Calculated properties

With r2SCAN+rVV10, we obtain for the reaction Sr* + 2 F* + 2 H2(g) → Sr vacancy + SrH2(g) + 2 HF(g) at a top Sr atom (originally bonded to 7 F) on SrF2(111) slab (surface unit cell of 1.29 nm²) (remark: this method missed its lab check on which materials etch) an overall reaction energy per atom removed of 11.46 eV.
With rev-vdW-DF2//r2SCAN+rVV10, we obtain for the reaction In* + 3 F* + 3 SiCl4(g) → In vacancy + InCl3(g) + 3 SiFCl3(g) at a top In atom (originally bonded to 3 O and 3 F) on fluorinated (111) surface of cubic bixbyite In2O3, 3.4 F atoms/nm² (surface unit cell of 1.78 nm²) (remark: r2SCAN+rVV10 missed its lab check on which materials etch) an overall reaction energy per atom removed of 2.34 eV.
Calculations on the reaction Hf* + 4 F* + 2 CH4(g) → Hf vacancy + HfF2(CH3)2(g) + 2 HF(g) at a top Hf atom (originally bonded to 5 F and 1 O) on amorphous HfO2 with 6.7 F per nm² (1.19 nm² cell) with ωB97M-V//r2SCAN+rVV10 (remark: r2SCAN+rVV10 missed its lab check on which materials etch; one patch of a glass that a learned potential made; the surface is metastable, as it has a lower form) yield an overall reaction energy per atom removed of 9.05 eV.
With HSE06-D3(BJ)//r2SCAN+rVV10, we obtain for the reaction Sc* + 3 F* + HCOOH(g) → Sc vacancy + ScF2(HCOO)(g) + HF(g) at a top Sc atom (originally bonded to 5 F) on ScF3(100) (5-fold-coordinated site) (surface unit cell of 1.62 nm²) (remark: r2SCAN+rVV10 missed its lab check on which materials etch; the vacancy's form may be peculiar to r2SCAN+rVV10) an overall reaction energy per atom removed of 5.46 eV.
With ωB97M-V//r2SCAN+rVV10, we obtain for the reaction Ga* + 3 F* + Sn(acac)2(g) → Ga vacancy + GaF2(acac)(g) + SnF(acac)(g) at a top Ga atom (originally bonded to 5 F) on GaF3(01-12) at its fivefold site (2.01 nm² cell) (remark: r2SCAN+rVV10 missed its lab check on which materials etch) an overall reaction energy per atom removed of 3.29 eV.
Calculations on the reaction Ni* + 2 F* + Sn(acac)2(g) → Ni vacancy + NiF(acac)(g) + SnF(acac)(g) at a top Ni atom (originally bonded to 5 F) on NiF2(110) slab (surface unit cell of 1.20 nm²) with r2SCAN+rVV10 (remark: this method missed its lab check on which materials etch) yield an overall reaction energy per atom removed of 4.58 eV.
With ωB97M-V//r2SCAN+rVV10, we obtain for the reaction Li* + F* + Sn(acac)2(g) → Li vacancy + Li(acac)(g) + SnF(acac)(g) at a top Li atom (originally bonded to 5 F) on LiF(100) (1.18 nm² cell) (remark: r2SCAN+rVV10 missed its lab check on which materials etch) an overall reaction energy per atom removed of 3.17 eV.
With rev-vdW-DF2//r2SCAN+rVV10, we obtain for the reaction Zr* + 4 F* + HBr(g) → Zr vacancy + ZrF3Br(g) + HF(g) at a top Zr atom (originally bonded to already come out onto the surface, 6.4 Å from its site, and has 6 F) on F-covered monoclinic ZrO2(-111), 18.0 F atoms/nm² (on a reconstructed surface, cell area 1.33 nm²) (remark: r2SCAN+rVV10 missed its lab check on which materials etch; the surface has many rebuilt forms, and lower ones may exist; the surface is metastable, as it has a lower form) an overall reaction energy per atom removed of 2.24 eV.
Calculations on the reaction Ni* + 2 Cl* + THF(g) → Ni vacancy + NiCl2(THF)(g) at a top Ni atom (originally bonded to 5 Cl) on NiCl2(10-14) slab (surface unit cell of 1.44 nm²) with ωB97M-V//r2SCAN+rVV10 (remark: not checked against measurements) yield an overall reaction energy per atom removed of 2.37 eV.
With r2SCAN+rVV10, we obtain for the etch reaction AlF3(s) + 2 HCOOH(g) → AlF(HCOO)2(g) + 2 HF(g) of bulk AlF3 crystal in R-3c an overall reaction energy per atom removed of 3.20 eV.
Calculations on the reaction Sn* + 4 F* + 3 Hhfac(g) → Sn vacancy + SnF(hfac)3(g) + 3 HF(g) at a top Sn atom (originally bonded to 5 O and 1 F) on fluorinated (110) face of rutile-phase SnO2 carrying 9.3 fluorine atoms per square nanometer (surface unit cell of 1.29 nm²) with RPBE//r2SCAN+rVV10 (remark: r2SCAN+rVV10 missed its lab check on which materials etch; sensitive to the slab's thickness) yield an overall reaction energy per atom removed of 3.42 eV.
With RPBE//r2SCAN+rVV10, we obtain for the etch reaction HfF4(s) + Hacac(g) → HfF3(acac)(g) + HF(g) of bulk HfF4 crystal in C2/c (remark: only r2SCAN+rVV10 has a lab check's verdict) an overall reaction energy per atom removed of 0.53 eV.